Computed values

With HISS, we obtain for YZnSn₂ (#129) a calculated band gap of 0.00 eV. With r2SCAN meta-GGA, we obtain for RuNi₂Ge₄ (#166) a lowest optical phonon at the zone centre (negative if imaginary) of 98.29 cm⁻¹. With DFT-LDA, we obtain for RhGeO₄ (#65) (uniaxially strained by +1% along [010]) a volume of 9.9 Å³/atom. With GFN1-xTB (tight binding), we obtain for B5N4As (Imm2) a bulk modulus of 297 GPa. With HSE06 hybrid DFT, we obtain for Na2CaHfTe4 (P2/m) (at 8 GPa) a volume of 25.7 Å³/atom. In experiments on YNbO4 (β-fergusonite, C2/c) at ambient pressure, the density is 5.57 g/cm³ (calculated from cell). Calculations on YNbO₄ (#13) (P = 7.5 GPa) with r2SCAN meta-GGA yield a lattice constant a of 5.052 Å, a lattice constant b of 5.319 Å, a lattice constant c of 5.247 Å, a density of 5.814 g/cm³, a mean distance to the nearest neighbour of 1.954 Å and a shortest distance from O to its first shell of neighbours of 1.850 Å. Calculations on La2GaSbTe6 (Cm) with r2SCAN+D3(BJ) yield a mean distance from the Ga site to its 3 nearest neighbours of 2.612 Å. With MACE-MPA-0+D3(BJ) (machine-learned potential), we obtain for CaZn₃O₄ (#115) (remark: without LO-TO splitting) a highest zone-center phonon of 532 cm-1. Calculations on stannite Cu₂ZnGeS₄ (under biaxial strain of -1.5% in the (001) plane) with DFT (PBEsol) yield an energy relative to the unstrained cell of 2.610 meV/atom and a mean in-plane stress, positive in tension of -1.553 GPa. Calculations on Sc2ZrAg3 (P4/mmm) (on the lattice of Sc2ZrPd3) with DFT-LDA yield a density of states within about 0.2 eV of the Fermi level of 0.910 states/eV per atom. Calculations on Mg5CdPt4Au2 (I4/mmm) (at 5 GPa) with r2SCAN meta-GGA yield a lattice constant a of 4.242 Å, a lattice constant c of 21.06 Å, a density of 12.34 g/cm³, a mean distance to the nearest neighbour of 2.716 Å, a shortest distance from Pt to its first shell of neighbours of 2.679 Å and a longest distance from Pt to its first shell of neighbours of 2.999 Å. With r2SCAN meta-GGA, we obtain for B19 TiAu (Pmma) (+1.5% biaxial strain in the (001) plane) (remark: without LO-TO splitting) a highest zone-center phonon of 211 cm-1. With DFT (PBEsol), we obtain for CoAlCu (I4mm) a density of 7.183 g/cm³, a mean distance to the nearest neighbour of 2.429 Å, a lattice constant a of 2.833 Å, a lattice constant c of 8.607 Å and a mean distance from the Al site to its 12 nearest neighbours of 2.580 Å. Calculations on Sr₆AsN (#12) with r2SCAN meta-GGA yield a lowest optical phonon at the zone centre (negative if imaginary) of 53.15 cm⁻¹. With r2SCAN+SOC, we obtain for Ba2N2H (C2/c) a formation energy of -0.68 eV/atom. Calculations on Ta4GeSn3 (P-43m) with r2SCAN meta-GGA yield a formation energy of 1.42 eV/atom. With DFT (PBEsol), we obtain for Ga₆BAs₇ (#160) (using the Al₆BAs₇ cell parameters) a calculated band gap of 0.00 eV. Calculations on MgCdCl2 (C2/m) with HSE06 hybrid DFT yield a lattice constant a of 6.274 Å, a lattice constant b of 3.622 Å, a lattice constant c of 10.87 Å, a density of 2.844 g/cm³, a mean distance to the nearest neighbour of 2.781 Å and a mean distance from Cd to its 12 nearest neighbours of 4.052 Å. With TASK, we obtain for HgZn₃SeTe₃ (#38) a calculated smallest direct gap of 1.237 eV. With DFT (PBEsol), we obtain for NbWGe2Si2 (C2/m) a resistivity at 300 K of 15.7 μΩ cm. Calculations on NbSe2I2 (C2/m) with PET-OMAD-S+D3(BJ) (machine-learned potential) (remark: doubtful: it relaxed to a cell whose proportions differ from the given one's by over 8%) yield a lowest optical phonon at the zone centre (negative if imaginary) of 55.62 cm⁻¹. With M08-SO, we obtain for LiMgH₃ (#161) a calculated band gap of 7.70 eV. Calculations on HfNbSe₂Te₂ (#164) with r2SCAN+rVV10 (remark: doubtful: it includes the strain energy of another functional's geometry) yield a formation energy of -0.89 eV/atom. Calculations on NaAlS₂ (#122) with r2SCAN meta-GGA yield a lowest optical phonon at the zone centre (negative if imaginary) of 100.5 cm⁻¹, a mean electronic relative permittivity of 3.755, a long-wavelength refractive index (mean over directions) of 1.938 and a birefringence (extraordinary less ordinary index) of 0.004. Calculations on MnCo₂Zn₄ (#166) (using the MnCo₂Al₄ cell parameters) with r2SCAN meta-GGA (remark: doubtful: the cells may differ in a second way, such as a distortion that only some of them made, so their differences needn't come from the stated change) yield a lowest optical phonon at the zone centre (negative if imaginary) of 98.03 cm⁻¹. With vdW-DF-cx, we obtain for FeCu₃Si₆N₆ (#162) (remark: doubtful: it includes the strain energy of another functional's geometry) a formation energy of 0.68 eV/atom. Calculations on BeO2 (Pa-3) with SevenNet-0 (machine-learned potential) yield a formation energy of -1.37 eV/atom. Calculations on ScPdZn (#63) with DFT (PBEsol) yield a formation energy of -0.72 eV/atom. With DD-r2SCANH, we obtain for orthorhombic CsPbBr3 (Pnma) a calculated smallest direct gap of 4.898 eV. With EAM (force field), we obtain for TaW₂Ti (#6) (remark: without LO-TO splitting) a highest zone-center phonon of 275 cm-1. With HSE06 hybrid DFT, we obtain for Ti2VRh (P4/mmm) a calculated band gap of 0.00 eV. With r2SCAN+D4, we obtain for Cs₃AgAuCl₂Br₃ (#107) a hole mass (harmonic mean over directions) of 2.559 m_e and a highest zone-centre vibration of the computed cell of 193.8 cm⁻¹.